{"formula": "Eu₂Zn₃In", "sg": "Cm", "xc": "r²SCAN", "ΔH_f [eV atom⁻¹]": -0.41}
{"formula": "BaCaZnIn", "sg": "F-43m", "case": "Hᵢ⁰, 32-atom cell, chemical potentials of the pure elements", "xc": "optB88-vdW", "remark": "doubtful: it includes the strain energy of another functional's geometry", "E_f [eV]": -0.15}
{"formula": "In₅Al₂NP₆", "sg": "P1", "case": "Ge_P (site 3 of 6), 1 of 12 replaced", "xc": "HSE", "computed maximum bandgap in the neighbourhood of the Fermi energy [eV]": 0.687, "computed highest occupied to lowest unoccupied eigenvalue gap [eV]": 0.000}
{"formula": "Ti₄GeSi(101)", "sg": "P4/mcc", "case": "5.8-Å-thick slab", "xc": "N12", "vacuum work function [eV]": 3.36}
{"formula": "ScHfIr₂(100)", "sg": "I4/mmm", "case": "4.4-Å-thick slab", "xc": "r²SCAN", "density of states within about 0.2 eV of the Fermi energy [states/eV per atom]": 0.623}
{"formula": "FeNiGe4", "sg": "Cmmm", "xc": "HSE", "density of states within about 0.4 eV of the Fermi energy [states/eV per atom]": 0.168, "spin polarization around the Fermi energy [%]": 27.42, "maximum local spin moment [μ_B]": 1.575}
{"formula": "La₃YGa₄", "sg": "P4/mmm", "case": "Vac_La⁰ (8-fold site), 32-atom cell, chemical potentials of the pure elements", "xc": "r²SCAN", "E_f [eV]": 2.50}
{"formula": "Pd₂In₃(100)", "sg": "P4/mbm", "case": "7.3-Å-thick slab", "xc": "PET-MAD-S 1.6 (machine-learned potential)", "surface energy γ [J m⁻²]": 0.97}
{"formula": "Mg₃MnO₄(100)", "sg": "I4/mmm", "case": "8.5-Å-thick slab", "xc": "PBEsol+DMFT", "remark": "not the ground state", "largest local d moment surviving at long times in the paramagnet [μ_B]": 4.844, "largest equal-time local magnetic moment of any d shell [μ_B]": 4.859}
{"formula": "TiV₆Mn₂", "sg": "C2/m", "xc": "DFT-LDA", "remark": "doubtful: it includes the strain energy of another functional's geometry", "ΔH_f [eV atom⁻¹]": -0.14}
{"formula": "Fe₄Co₅Ni₇", "sg": "P2/m", "case": "Vac_Fe⁰ (site 3 of 4), 32-atom cell, chemical potentials of the pure elements", "xc": "r2SCAN+rVV10", "remark": "doubtful: it includes the strain energy of another functional's geometry", "E_f [eV]": 2.42}
{"formula": "Pt₂In₃", "sg": "P-3m1", "case": "Hg_In (11-fold site), 1 of 18 replaced", "xc": "r²SCAN", "density of states within about 0.4 eV of the Fermi energy [states/eV per atom]": 0.233}